DFT results

formula & symmetry & case & lab value & method & remark & result \\
\hline
LaZnAs & P3m1 & - & - & DFT (PBEsol) & doubtful & resistivity from phonons at 300 K (in the basal plane) 41.57 μΩ cm; resistivity from phonons at 300 K (along c) 94.33 μΩ cm; electron-phonon coupling constant λ 0.159; electrons' mean free path at 300 K 19.22 nm \\
LaPd$_{2}$Al$_{3}$ & P6/mmm, #191 & - & - & r2SCAN meta-GGA & - & resistivity from phonons at 300 K (in the basal plane) 16.38 μΩ cm; resistivity from phonons at 300 K (along c) 14.28 μΩ cm; electron-phonon coupling constant λ 0.432; electrons' mean free path at 300 K 9.086 nm \\
CaScTaAu$_{2}$ & I$\bar{4}$m2, #119 & - & - & DFT (PBEsol) & doubtful & resistivity from phonons at 300 K (in the basal plane) 162.2 μΩ cm; resistivity from phonons at 300 K (along c) 166.1 μΩ cm; electron-phonon coupling constant λ 0.436; electrons' mean free path at 300 K 3.177 nm \\
PtAu & P4/nmm & - & Au0.5Pt0.5 (alloy): resistivity = 43.5 μΩ cm (quenched single-phase solid solution, approximate maximum near 50% Au) & DFT (PBEsol) & - & resistivity from phonons at 300 K (in the basal plane) 9.316 μΩ cm; resistivity from phonons at 300 K (along c) 12.06 μΩ cm; electron-phonon coupling constant λ 0.409; electrons' mean free path at 300 K 11.72 nm \\
Pt (platinum) & - & +3% [111] uniaxial strain & unstrained Pt (fcc, Fm-3m): resistivity = 9.83 μΩ cm (293 K) & r2SCAN meta-GGA & - & resistivity from phonons at 300 K (in the basal plane) 10.71 μΩ cm; electrons' mean free path at 300 K 4.593 nm \\
WB & I41/amd & on the lattice of VB & unstrained WB (β, Cmcm): resistivity = 86 μΩ cm; unstrained WB (β, orthorhombic Bf CrB-type, Cmcm): resistivity = 25 μΩ cm & r2SCAN meta-GGA & - & resistivity from phonons at 300 K (in the basal plane) 7.429 μΩ cm; resistivity from phonons at 300 K (along c) 10.00 μΩ cm; electron-phonon coupling constant λ 0.352; electrons' mean free path at 300 K 12.66 nm \\
Sc3Os3Ge2Si & P-62m & - & - & r2SCAN meta-GGA & - & resistivity from phonons at 300 K (in the basal plane) 534.2 μΩ cm; resistivity from phonons at 300 K (along c) 39.09 μΩ cm; electron-phonon coupling constant λ 0.390; electrons' mean free path at 300 K 4.038 nm \\
Lu$_{2}$N & P$\bar{3}$m1, #164 & - & - & DFT (PBEsol) & - & resistivity from phonons at 300 K (in the basal plane) 36.79 μΩ cm; resistivity from phonons at 300 K (along c) 49.14 μΩ cm; electron-phonon coupling constant λ 0.429; electrons' mean free path at 300 K 3.560 nm \\
TiNbCu & P4/nmm, #129 & - & - & r2SCAN meta-GGA & - & resistivity from phonons at 300 K (in the basal plane) 21.91 μΩ cm; resistivity from phonons at 300 K (along c) 55.44 μΩ cm; electron-phonon coupling constant λ 0.690; electrons' mean free path at 300 K 3.156 nm \\
Y$_{3}$HfZn$_{4}$ & P4/mmm, #123 & - & - & r2SCAN meta-GGA & - & resistivity from phonons at 300 K (in the basal plane) 52.78 μΩ cm; resistivity from phonons at 300 K (along c) 130.3 μΩ cm; electron-phonon coupling constant λ 0.500; electrons' mean free path at 300 K 2.698 nm \\
TaRh$_{2}$Cu & P4/mmm, #123 & - & - & r2SCAN meta-GGA & - & resistivity from phonons at 300 K (in the basal plane) 9.101 μΩ cm; resistivity from phonons at 300 K (along c) 9.433 μΩ cm; electron-phonon coupling constant λ 0.097; electrons' mean free path at 300 K 36.88 nm \\
YPd2Al & R-3m & - & - & r2SCAN meta-GGA & - & resistivity from phonons at 300 K (in the basal plane) 9.953 μΩ cm; resistivity from phonons at 300 K (along c) 25.54 μΩ cm; electron-phonon coupling constant λ 0.408; electrons' mean free path at 300 K 8.298 nm \\
HfZrCSe & P6$_{3}$mc, #186 & at the lattice parameters of HfZrCS & - & DFT (PBEsol) & - & resistivity from phonons at 300 K (in the basal plane) 9.684 μΩ cm; resistivity from phonons at 300 K (along c) 15.15 μΩ cm; electron-phonon coupling constant λ 0.108; electrons' mean free path at 300 K 31.45 nm \\
Zr$_{2}$RuAl$_{3}$ & R$\bar{3}$m, #166 & - & - & r2SCAN meta-GGA & - & resistivity from phonons at 300 K (in the basal plane) 62.98 μΩ cm; resistivity from phonons at 300 K (along c) 30.55 μΩ cm; electron-phonon coupling constant λ 0.571; electrons' mean free path at 300 K 3.571 nm \\
SrZrAu$_{2}$Zn$_{2}$ & P$\bar{3}$m1, #164 & - & - & r2SCAN meta-GGA & - & resistivity from phonons at 300 K (in the basal plane) 30.39 μΩ cm; resistivity from phonons at 300 K (along c) 105.4 μΩ cm; electron-phonon coupling constant λ 0.556; electrons' mean free path at 300 K 4.439 nm \\
AgTi4SnC2 & P-6m2 & on the lattice of MgTi4SnC2 & - & r2SCAN meta-GGA & - & resistivity from phonons at 300 K (in the basal plane) 30.05 μΩ cm; resistivity from phonons at 300 K (along c) 205.9 μΩ cm; electron-phonon coupling constant λ 0.492; electrons' mean free path at 300 K 5.700 nm \\
CuInSn & P4/nmm, #129 & - & - & r2SCAN meta-GGA & - & resistivity from phonons at 300 K (in the basal plane) 9.734 μΩ cm; resistivity from phonons at 300 K (along c) 11.04 μΩ cm; electron-phonon coupling constant λ 0.471; electrons' mean free path at 300 K 11.47 nm \\
TaW$_{4}$ & I4/mmm, #139 & - & Ta0.2W0.8 (alloy, Im-3m): resistivity = 10.5 μΩ cm (polycrystal, powder metallurgy, read from smoothed curve) & r2SCAN meta-GGA & - & resistivity from phonons at 300 K (in the basal plane) 4.470 μΩ cm; resistivity from phonons at 300 K (along c) 5.119 μΩ cm; electron-phonon coupling constant λ 0.155; electrons' mean free path at 300 K 30.71 nm \\
PdZn$_{5}$ & P$\bar{6}$2m, #189 & - & - & r2SCAN meta-GGA & - & resistivity from phonons at 300 K (in the basal plane) 7.296 μΩ cm; resistivity from phonons at 300 K (along c) 5.578 μΩ cm; electron-phonon coupling constant λ 0.354; electrons' mean free path at 300 K 14.13 nm \\
Si2CGe & P63mc & -1.5% biaxial strain in the (0001) plane & - & r2SCAN meta-GGA & - & resistivity from phonons at 300 K (in the basal plane) 34.31 μΩ cm; resistivity from phonons at 300 K (along c) 71.91 μΩ cm; electron-phonon coupling constant λ 0.377; electrons' mean free path at 300 K 7.349 nm \\
SrPtZnAl$_{2}$ & I4mm, #107 & - & - & r2SCAN meta-GGA & - & resistivity from phonons at 300 K (in the basal plane) 16.53 μΩ cm; resistivity from phonons at 300 K (along c) 30.31 μΩ cm; electron-phonon coupling constant λ 0.549; electrons' mean free path at 300 K 6.532 nm \\
Ti$_{4}$AlO$_{2}$S & P$\bar{6}$m2, #187 & - & - & r2SCAN meta-GGA & - & resistivity from phonons at 300 K (in the basal plane) 113.9 μΩ cm; resistivity from phonons at 300 K (along c) 123.3 μΩ cm; electron-phonon coupling constant λ 0.749; electrons' mean free path at 300 K 1.934 nm \\
ZrPd$_{2}$Cu & I4/mmm, #139 & at the lattice parameters of ZrPd$_{2}$Au & - & r2SCAN meta-GGA & - & resistivity from phonons at 300 K (in the basal plane) 14.13 μΩ cm; resistivity from phonons at 300 K (along c) 16.02 μΩ cm; electron-phonon coupling constant λ 0.231; electrons' mean free path at 300 K 10.64 nm \\
Zr$_{2}$PdCu$_{3}$In$_{2}$ & P$\bar{4}$m2, #115 & - & - & r2SCAN meta-GGA & - & resistivity from phonons at 300 K (in the basal plane) 19.61 μΩ cm; resistivity from phonons at 300 K (along c) 19.25 μΩ cm; electron-phonon coupling constant λ 0.231; electrons' mean free path at 300 K 11.07 nm \\
Ti$_{4}$WIr$_{3}$ & I4/mmm, #139 & - & - & r2SCAN meta-GGA & - & resistivity from phonons at 300 K (in the basal plane) 27.39 μΩ cm; resistivity from phonons at 300 K (along c) 49.97 μΩ cm; electron-phonon coupling constant λ 0.449; electrons' mean free path at 300 K 5.234 nm \\
La2Al2S & R-3m & - & - & r2SCAN meta-GGA & - & resistivity from phonons at 300 K (in the basal plane) 60.24 μΩ cm; resistivity from phonons at 300 K (along c) 58.96 μΩ cm; electron-phonon coupling constant λ 0.445; electrons' mean free path at 300 K 5.968 nm \\
MoAs & P-6m2 & -2% uniaxial strain along [0001] & - & r2SCAN meta-GGA & - & resistivity from phonons at 300 K (in the basal plane) 15.65 μΩ cm; resistivity from phonons at 300 K (along c) 11.55 μΩ cm; electron-phonon coupling constant λ 0.251; electrons' mean free path at 300 K 9.128 nm \\
Zr$_{3}$C$_{2}$ & R$\bar{3}$c, #167 & - & - & r2SCAN meta-GGA & - & resistivity from phonons at 300 K (in the basal plane) 55.14 μΩ cm; resistivity from phonons at 300 K (along c) 77.32 μΩ cm; electron-phonon coupling constant λ 0.474; electrons' mean free path at 300 K 3.387 nm \\
ZrZn$_{2}$ & P$\bar{6}$2m, #189 & - & - & r2SCAN meta-GGA & doubtful & resistivity from phonons at 300 K (in the basal plane) 113.6 μΩ cm; resistivity from phonons at 300 K (along c) 63.53 μΩ cm; electron-phonon coupling constant λ 0.245; electrons' mean free path at 300 K 7.160 nm \\
WMoPt$_{2}$ & I4/mmm, #139 & at the lattice parameters of WMoRh$_{2}$ & - & r2SCAN meta-GGA & - & resistivity from phonons at 300 K (in the basal plane) 28.73 μΩ cm; resistivity from phonons at 300 K (along c) 21.89 μΩ cm; electron-phonon coupling constant λ 0.597; electrons' mean free path at 300 K 4.483 nm \\
Zr3AlC2 MAX phase & P63/mmc & - & - & DFT (PBEsol) & - & resistivity from phonons at 300 K (in the basal plane) 19.27 μΩ cm; resistivity from phonons at 300 K (along c) 101.0 μΩ cm; electron-phonon coupling constant λ 0.312; electrons' mean free path at 300 K 8.935 nm \\
YVB$_{4}$ & P6/mmm, #191 & - & - & r2SCAN meta-GGA & - & resistivity from phonons at 300 K (in the basal plane) 9.214 μΩ cm; resistivity from phonons at 300 K (along c) 22.21 μΩ cm; electron-phonon coupling constant λ 0.225; electrons' mean free path at 300 K 16.64 nm \\